Simulation summary

crystal & space group & method & remark & ΔE$_f$ [eV/atom] & observed \\
\hline
DyTi2InGa3 & Fmm2 & GGA-PBEsol & - & -0.49 & - \\
yttrium orthoscandate (YScO$_3$) & Pmn2$_1$ & LAK & doubtful: it includes the strain energy of another functional's geometry & -3.74 & - \\
HfS$_{2}$Se$_{2}$Ta & C2/m, no. 12 & rVV10 & - & -1.17 & - \\
CsRbH$_2$Br$_2$Cl$_2$ & C2 & PET-OMat-S (machine-learned potential) & - & -1.31 & - \\
PdTl$_2$Cl$_6$ & Fm$\bar{3}$m & HSE & - & -0.80 & - \\
cobalt metastannate (CoSnO$_3$) & R$\bar{3}$ & r²SCAN & - & -1.55 & - \\
Ta2Mo2CN3 & P3m1 & GGA-PBEsol & - & -0.73 & - \\
InSnSb & P3m1 & r²SCAN & - & -0.01 & - \\
Ga$_2$Mg$_5$Bi & I4/mmm & HSE & doubtful: it includes the strain energy of another functional's geometry & -0.07 & - \\
YSc$_2$Cu & Cmcm & r²SCAN+rVV10 & - & -0.13 & - \\
Ca$_2$YAu$_2$AgIn$_3$ & Amm2 & r²SCAN & - & -0.69 & - \\
Ir$_4$Rh$_4$Zn$_4$Al$_3$In & P$\bar{4}$2m & MACE-MPA-0 (machine-learned potential) & - & -0.57 & - \\
Ra$_2$AsI & R$\bar{3}$m & DFT-LDA & doubtful: it includes the strain energy of another functional's geometry & -1.46 & - \\
alpha-plumbic oxide & - & r²SCAN & - & -1.00 & formation enthalpy = -265.77 kJ/mol (α, orthorhombic, 298 K) \\
ZrPtSi & P$\bar{6}$2m & GGA-PBEsol & - & -1.18 & - \\
NaLi$_2$Ba$_3$SbBi$_2$ & Amm2 & BEEF-vdW & - & -0.82 & - \\